DFT results

Calculations on the gas-phase reaction SiH3(nPr) → SiH3 + nPr with CCSD(T)//PBE0-D3(BJ) yield a bond dissociation enthalpy, ΔH_298 of 353.5 kJ mol⁻¹. With PBE0-D3(BJ), we obtain for the gas-phase reaction ZnCl(NC4H8) → ZnCl + NC4H8 (NC4H8: pyrrolidino) (remark: not checked against measurements) a bond dissociation enthalpy, ΔH_298 of 254.9 kJ mol⁻¹ and an entropy change of the reaction at 298 K and 1 bar of 162 J/(mol K). Calculations on the gas-phase reaction AlH2(nPr) → AlH2 + nPr with r²SCAN-D4//PBE0-D3(BJ) (remark: not checked against measurements) yield a bond dissociation enthalpy, ΔH_298 of 294.3 kJ mol⁻¹. Calculations on the gas-phase reaction SbCl3(NCMe) → SbCl3 + MeCN (NCMe: acetonitrile) with ωB97M-V//PBE0-D3(BJ) (remark: not checked against measurements; a ligand is only loosely held) yield a bond dissociation enthalpy, ΔH_298 of 30.0 kJ mol⁻¹, a reaction Gibbs free energy at 298 K and 1 bar of -5 kJ mol⁻¹, a reaction Gibbs free energy at 500 K and 1 bar of -33 kJ mol⁻¹ and a reaction Gibbs free energy at 700 K and 1 bar of -61 kJ mol⁻¹. With ωB97M(2)//PBE0-D3(BJ), we obtain for the gas-phase reaction ZnMe(StBu) → ZnMe + StBu (remark: not checked against measurements) a bond dissociation enthalpy, ΔH_298 of 343.9 kJ mol⁻¹. Calculations on the gas-phase reaction ZnCl(Me-amd) → ZnCl + Me-amd (Me-amd: N,N'-dimethylacetamidinato) with ωB97M-V//PBE0-D3(BJ) (remark: not checked against measurements; unsure, as CCSD(T) disagrees) yield a bond dissociation enthalpy, ΔH_298 of 358.1 kJ mol⁻¹, a reaction Gibbs free energy at 298 K and 1 bar of 309 kJ mol⁻¹, a reaction Gibbs free energy at 500 K and 1 bar of 274 kJ mol⁻¹ and a reaction Gibbs free energy at 700 K and 1 bar of 239 kJ mol⁻¹. Calculations on the gas-phase reaction Zr(OMe)4 → Zr(OMe)3 + OMe with ωB97M(2)//PBE0-D3(BJ) (remark: not checked against measurements) yield a bond dissociation enthalpy, ΔH_298 of 467.3 kJ mol⁻¹. With ωB97M(2)//PBE0-D3(BJ), we obtain for the gas-phase reaction Zn(NHtBu)2 → Zn(NHtBu) + NHtBu (remark: not checked against measurements) a bond dissociation enthalpy, ΔH_298 of 340.1 kJ mol⁻¹. Calculations on the gas-phase reaction Cu(nacnac)(CNMe) → Cu(nacnac) + CNMe (CNMe: methyl isocyanide, nacnac: N,N'-dimethyl-2,4-pentanediiminato) with r²SCAN-D4//PBE0-D3(BJ) (remark: this method missed its lab check) yield a bond dissociation enthalpy, ΔH_298 of 178.0 kJ mol⁻¹. With ωB97M(2)//PBE0-D3(BJ), we obtain for the gas-phase reaction TiCp2(OMe)2 → TiCp2(OMe) + OMe (remark: not checked against measurements) a bond dissociation enthalpy, ΔH_298 of 294.6 kJ mol⁻¹. With CCSD(T)//PBE0-D3(BJ), we obtain for the gas-phase reaction Si(NMe2)3(dmae) → Si(NMe2)3 + dmae (dmae: 2-dimethylaminoethoxo) (remark: not checked against measurements) a bond dissociation enthalpy, ΔH_298 of 513.0 kJ mol⁻¹. Calculations on the gas-phase reaction PbEt4 → PbEt3 + Et with PBE0-D3(BJ) yield a bond dissociation enthalpy, ΔH_298 of 204.7 kJ mol⁻¹ and an entropy change of the reaction at 298 K and 1 bar of 179 J/(mol K). With ωB97M(2)//PBE0-D3(BJ), we obtain for the gas-phase reaction Ta(NtBu)(OiPr)3 → Ta(NtBu)(OiPr)2 + OiPr (remark: not checked against measurements) a bond dissociation enthalpy, ΔH_298 of 488.5 kJ mol⁻¹. With ωB97M-V//PBE0-D3(BJ) in PySCF, we obtain for the gas-phase reaction ZrCl3(OtBu) → ZrCl3 + OtBu (remark: not checked against measurements) a bond dissociation enthalpy, ΔH_298 of 495.7 kJ mol⁻¹. Calculations on the gas-phase reaction SnCl2(OiPr)2 → SnCl2(OiPr) + OiPr with PBE0-D3(BJ) (remark: not checked against measurements) yield a bond dissociation enthalpy, ΔH_298 of 290.5 kJ mol⁻¹ and an entropy change of the reaction at 298 K and 1 bar of 208 J/(mol K). With r²SCAN-D4//PBE0-D3(BJ), we obtain for the gas-phase reaction ZrCp2Et2 → ZrCp2Et + Et (remark: not checked against measurements) a bond dissociation enthalpy, ΔH_298 of 197.7 kJ mol⁻¹.